Computed values

Crystal	System	Theory	Remark	log10 A (s⁻¹), reaction from the adsorbed state, 250 °C	log10 of the first-order rate constant for reaction of the adsorbed species, in s⁻¹, at 250 °C
model SiOCH: methylated a-SiO2, 2.8 Si-CH3 nm⁻², 1.4 OH nm⁻²	reaction Hhfac → hfac* + H* (by O-H scission, opening one of the surface's Si-O bonds; Hhfac = hexafluoroacetylacetone (enol)), 10 Pa gas pressure, 1.45 nm² cell	transition-state theory on r2SCAN+rVV10	this method missed its lab check on sticking probabilities; one patch of a glass that a learned potential made; the slab may have a lower form; with estimated vibrations	12.6	-3.8
pristine Ru(0001)	reaction HfCp(NMe2)3 → Hf(C5H5)(NMe2)2* + NMe2* (HfCp(NMe2)3 = (cyclopentadienyl)tris(dimethylamido)hafnium) at a full inhibitor layer of ethanethiol (bound by EtSH → C2H5S* + ½ H2; 6.3 per nm²), less one molecule per cell,, 10 Pa gas pressure, 1.57 nm² cell	transition-state theory on r2SCAN+rVV10	not checked against measurements; from a constrained structure, not a true saddle; with estimated vibrations	8.4	-35.7
pristine Mo(110)	reaction HfCl4 → HfCl3* + Cl* at a full inhibitor layer of butanethiol (bound by BuSH → C4H9S* + ½ H2; 5.9 per nm²), 10 Pa gas pressure, 1.54 nm² cell	transition-state theory on r2SCAN+rVV10	not checked against measurements; from a constrained structure, not a true saddle; the inhibitors move aside, over an unknown barrier; the top may be a constrained point on the way into the layer; with estimated vibrations	12.8	-20.0
bare W(110)	reaction [C4H10O3P]H* + HfCl4 → [C4H10O3P]HfCl3* + HCl at a full inhibitor layer of butylphosphonic acid (bound by BuPO3H2 → PC4H10O3* + ½ H2; 5.4 per nm²), 1.48 nm² cell, gas at 10 Pa	transition-state theory on r2SCAN+rVV10	not checked against measurements; from a constrained structure, not a true saddle; with estimated vibrations	11.8	-17.8
amorphous HfO2 film surface with an areal OH density of 6.7/nm²	reaction O-H* + Hf(MeCp)2Me(OMe) → O-Hf(MeCp)2Me* + MeOH (Hf(MeCp)2Me(OMe) = methoxo(methyl)bis(methylcyclopentadienyl)hafnium) at a full inhibitor layer of aniline (bound by aniline + OH* → C6H6N* + H2O; 4.2 per nm²), 10 Pa gas pressure, 1.19 nm² cell	transition-state theory on r2SCAN+rVV10	not checked against measurements; a surface atom is drawn up, over an unknown barrier; from a constrained structure, not a true saddle; one patch of a glass that a learned potential made; with estimated vibrations	10.8	-25.4
amorphous Al2O3 film surface with an areal OH density of 7.2/nm²	reaction SiMe2Cl2 → SiMe2Cl* + Cl* (SiMe2Cl2 = dichlorodimethylsilane), 10 Pa gas pressure, 1.11 nm² cell	transition-state theory on r2SCAN+rVV10	this method missed its lab check on sticking probabilities; a lower path may exist; one patch of a glass that a learned potential made; the slab has a lower form; with estimated vibrations	13.0	1.2
amorphous Si3N4 with 4.3 NH2 and 4.3 NH per nm²	reaction [C2H3O2]* + TiCl4 → Cl* + [C2H3O2]TiCl3 at a full inhibitor layer of acetic acid (bound by AcOH + NH2* → C2H3O2* + NH3; 4.3 per nm²), less one molecule per cell,, 1.16 nm² cell, gas at 10 Pa	transition-state theory on r2SCAN+rVV10	not checked against measurements; its edge-sharing tetrahedra may be unusually reactive; one patch of a glass that a learned potential made; the slab has a lower form; with estimated vibrations	13.1	-8.7
bare Cu(111)	reaction [C8H20NSi]* + HfCp(NMe2)3 → NMe2* + [C8H20NSi]Hf(C5H5)(NMe2)2* (HfCp(NMe2)3 = (cyclopentadienyl)tris(dimethylamido)hafnium) at a full inhibitor layer of butyl(dimethylamino)dimethylsilane (bound by SiMe2(nBu)(NMe2) → SiC8H20N* + ½ H2; 1.3 per nm²), 1.48 nm² cell, gas at 10 Pa	transition-state theory on r2SCAN+rVV10	not checked against measurements; a structure isn't fully relaxed; from a constrained structure, not a true saddle; with estimated vibrations	12.7	-13.5